Computed values

crystal; case; theory; remark; result
amorphous InGaZnO4 (cooled at 3 K/ps); "In atom (with a share of the trapped electrons; neighbours O at 2.15, 2.21, 2.22, 2.28 and 2.59 Å; nearest metal In at 2.96 Å; 1.9 Å from the defect) at an O vacancy (charge 0; the missing O was bonded to 2 In and 1 Zn; nearest metals In at 1.8 Å, In at 1.9 Å, Zn at 2.0 Å, Ga at 3.0 Å and Zn at 3.4 Å)"; r2SCAN meta-GGA; "such values missed their lab check, which had only other elements; a learned potential made the glass"; "¹¹⁵In quadrupolar coupling constant C_Q 274 MHz; electric-field-gradient (EFG) asymmetry η 0.02"
amorphous SiO₂ with 4.1 OH/nm²; "band of the skeletal bend at N bonded to two C and Hf (mixed with the skeletal bend at Hf bonded to three N and O; 2 modes per cell) at the reacting site after the step O-H* + Hf(NEtMe)4 → O-Hf(NEtMe)3* + HNEtMe, slab model with a cell area of 1.5 nm²"; r2SCAN+rVV10; "not checked against measurements; one small patch, and a learned potential made the glass; the product may have lower forms; less sure, as it couples to atoms that were held"; integrated IR absorption intensity per cell, polarised along the surface normal 4.7 km/mol
clean Ru(0001); "reaction HfCp(OMe)3 → C8H13HfO3* + H* (by C-H scission; HfCp(OMe)3 = (cyclopentadienyl)trimethoxohafnium) at a full inhibitor layer of (dimethylamino)trimethylsilane (bound by SiMe3(NMe2) → SiC5H14N* + ½ H2; 1.9 per nm²), less one molecule per cell,, 1.57 nm² periodic slab model"; rev-vdW-DF2//r2SCAN+rVV10; "not checked against measurements; an unconfirmed saddle"; "saddle-point energy relative to the isolated reactants -1.34 eV; reaction barrier from the adsorbed state 0.50 eV; ΔETS, inhibited minus uninhibited surface, each at its best site 0.49 eV"
SiH* → H* + Si* on Mo(321); -; optB88-vdW//rev-vdW-DF2; not checked against measurements; ΔEr (each adsorbed species calculated separately) -0.70 eV